DFT results

- Ba28In24OSe19(001) slab [Cm]: r2SCAN meta-GGA r2SCAN molecular adsorption energy of H2 -0.09 eV
- NiGaSn [R-3m]: DFT (PBEsol) shear modulus of elasticity 39 GPa, elastic modulus 105 GPa
- Pd3Pb3Bi4 [I4/m]: r2SCAN+rVV10 D_calc 11.46 g/cc, decomposition energy ΔEd (compound minus competing phases) 14 meV per atom, cohesion energy 3.47 eV per atom, total DOS at the Fermi energy 0.43 per eV per atom
- orthorhombic DyAlO3: a learned potential, on slabs that it relaxed and DFT didn't average surface energy of the equilibrium crystal shape from slabs relaxed with a machine-learned potential rather than DFT 1.76 J/m², fractional contribution of the dominant facet family to the Wulff surface area, using MLFF-relaxed rather than DFT-relaxed slabs 51 %, flatness of the Wulff construction from slabs optimized with a machine-learned interatomic potential and not with DFT 1.02, elongation of the Wulff construction from slabs optimized with a machine learning interatomic potential but not with DFT 1.05, ECS sphericity from MLFF-relaxed slabs without DFT relaxation 0.94
- CrB-type TaB(010) slab: r2SCAN meta-GGA work function Φ 4.82 eV; vs expt.: TaB (Cmcm): work function = 2.89 eV
- SrBON [P-1]: HSE06 hybrid DFT formation energy from the elements -2.04 eV per atom
- PbHfO4 [Cmmm]: r2SCAN+rVV10 formation energy from the elements -2.42 eV per atom
- Co2Ni5Al [I4/mmm]: r2SCAN meta-GGA cell volume per atom 10.8 Å^3/atom
- Cu3Al [Pmmn]: r2SCAN meta-GGA cell volume per atom 12.0 Å^3/atom
- YZr36Ni11N12 [Pmm2]: r2SCAN meta-GGA formation energy from the elements -0.99 eV per atom
- Sc4Zr2Nb4GeC8 [P2/m]: revTPSS formation energy from the elements -0.77 eV per atom
- Ca2NF [Pmmn]: HSE06 hybrid DFT formation energy from the elements -2.05 eV per atom
- Pb2ZnSi2O7 [Fddd]: r2SCAN meta-GGA formation energy from the elements -2.25 eV per atom
- Y2AlSi2(121) slab [Immm]: r2SCAN meta-GGA γ_surf 1.19 J/m²
- Li3B8N8 [C2/m]: r2SCAN+rVV10 net spin moment 0.00 μB/atom
- CsPdPtGe2 [F222]: r2SCAN meta-GGA net spin moment 0.00 μB/atom
- Sc3Ta3Os8Sn2 [Pm-3m]: r2SCAN+rVV10 D_calc 15.77 g/cc, cohesion energy 7.49 eV per atom, total DOS at the Fermi energy 0.06 per eV per atom
- ScMo3B8 [Fmmm]: r2SCAN meta-GGA net spin moment 0.00 μB/atom
- CsYCdS3 [Cmcm]: r2SCAN+rVV10 cell volume per atom 28.2 Å^3/atom
- Zr3TiTe2 [P4mm]: optB86b-vdW net spin moment 0.00 μB/atom
- TiMnCo2Sb2 [I-42d]: r2SCAN meta-GGA shear modulus of elasticity 68 GPa, elastic modulus 174 GPa
- Pt2In2Al [P-3m1]: r2SCAN meta-GGA D_calc 11.59 g/cc, decomposition energy ΔEd (compound minus competing phases) 73 meV per atom, cohesion energy 4.69 eV per atom, total DOS at the Fermi energy 0.17 per eV per atom
- Zr6N7Te2 [P-3m1]: r2SCAN meta-GGA theoretical Eg 0.00 eV
- Cu27Se16 [Pm], (011) surface: r2SCAN meta-GGA γ_surf 0.20 J/m²
- CsHf2N3 [P-3m1]: r2SCAN meta-GGA shear modulus of elasticity 79 GPa, elastic modulus 200 GPa
- AlB12C6N10 [Pmm2]: r2SCAN meta-GGA D_calc 2.30 g/cc, decomposition energy ΔEd (compound minus competing phases) 107 meV per atom, cohesion energy 6.79 eV per atom, total DOS at the Fermi energy 0.02 per eV per atom
- Al2S3 [R3m]: HSE06+D3 net spin moment 0.00 μB/atom
- K2Ni2Si2O7(10-12) slab [P63/mcm]: r2SCAN+U γ_surf 0.79 J/m²
- GdIn6GaSe20 [P21]: r2SCAN meta-GGA cell volume per atom 30.3 Å^3/atom
- Co4Ni15OsPt20 [I4/m]: DFT (PBEsol) largest local moment 1.85 Bohr magnetons, spontaneous magnetization 0.52 T, magnitude of the spin polarisation P at the Fermi energy 55 %, energy of the lowest non-ferromagnetic order relative to the ferromagnetic state 21 meV per magnetic atom
- AgBeAlTe3 [Cc]: HSE06 hybrid DFT theoretical Eg 2.02 eV
- WP3(011) slab [Pnma]: r2SCAN meta-GGA work function Φ 5.03 eV